Calculated properties

formula; symmetry; case; method; remark; result
CH₃N(CH₃)CH₂CHCH₂ on θ-CuAl₂(101), Al/Cu termination; -; -; optB88-vdW//rev-vdW-DF2; the same calculation in rev-vdW-DF2 missed its lab check on binding energies; "harmonic free energy of adsorption at 10 Pa and 200 °C -0.01 eV; harmonic free energy of adsorption at 10 Pa and 300 °C 0.29 eV; harmonic free energy of adsorption at 10 Pa and 400 °C 0.59 eV"
C on Si's site near the interface of SiO2 on the polar faces of 4H-SiC; -; 2.3 Å into the amorphous SiO2 from interface 2, the C face, (000-1), of 4H-SiC against SiO2, at a site bonded to 4 O; HISS; "one site in one model; includes a wider rearrangement of the stack; involves a charge that breaks a bond of the interface's own; not converged with the cell's size; the same calculation in HSE06 missed its lab check"; "disproportionation energy U_eff for 2 D^q → D^(q+1) + D^(q−1), q = 0 3.25 eV; disproportionation energy U_eff for 2 D^q → D^(q+1) + D^(q−1), q = -1 -0.36 eV"
bare Mo(110); -; "C atom (bonded to H and 2 C, and to 2 Mo of the surface; one of 2 alike) of intact adsorbed CpH, coverage 0.89 per nm²"; r²SCAN ΔSCF on r²SCAN+rVV10 geometries; its lab check passed, but had no case like this; C 1s core-level binding energy relative to E_F (calibrated against one experimental peak) 284.32 eV
diamond cubic Si; Fd-3m; Se on Si's site next to interstitial F, charge 0, spin 1/2, about Cs symmetry, nucleus: Si with 1 F at 1.62 Å and 3 Si at 2.32 to 2.33 Å, 4.44 Å from the atom with the most spin; DD-PBE0 on HSE06 geometries; "probably depends on the cell's size; sensitive to the k-mesh"; atomic spin population (Voronoi partitioning) 0.019 electrons
α-Al₂O₃; No. 167; C–Y complex (CO–YAl), charge -1, spin 1/2, about C1 symmetry, nucleus: Al with 5 O at 1.88 to 2.09 Å and 1 C at 1.96 Å, 1.96 Å from the atom with the most spin; PBEsol on HSE06 geometries; -; "quadrupole coupling constant C_Q(²⁷Al) -13.4 MHz; atomic spin population (Voronoi partitioning) 0.007 electrons"
bare Re(0001) substrate; -; ordered monolayer of the thiol C6H6S (R-SH → RS* + ½ H2, R = phenyl), 4.36 molecules per nm², 2 per cell; r²SCAN+rVV10 on rev-vdW-DF2 geometries; not checked against measurements; "per-molecule reaction energy ΔE_r (from the uncoated surface and gaseous reactant, ΔE_r < 0 favorable) -2.42 eV; work function of the bare surface 5.17 eV"
amorphous indium gallium zinc oxide with an atomic ratio of In:Ga:Zn = 2:1:3; -; O atom (bonded to 3 In and 1 Ga at 1.91 to 2.34 Å), defect-free, quenched sample 7; r2SCAN; "such values missed their lab check; a learned potential made the glass"; "¹⁷O QCC (C_Q) 1.79 MHz; asymmetry η_Q of the quadrupole coupling tensor 0.70"
hydroxylated α-cristobalite SiO₂(101) (single silanols, 4.9 OH/nm²); -; "band of the O-H stretch of hydrogen-bonded OH bonded to Si (the higher in wavenumber of 2 such; one mode per cell) at the reacting site before the step Sn-O-H* + HfCl4 → Sn-O-HfCl3* + HCl (earlier: SnCl4 binds at O-H and loses Cl as HCl, then H2O replaces the grafted group's Cl with OH, releasing HCl (three times)), 1.6 nm² cell"; PBEsol; "not checked against measurements; rough, from few k-points"; in-plane infrared intensity I_x + I_y per cell 1200 km/mol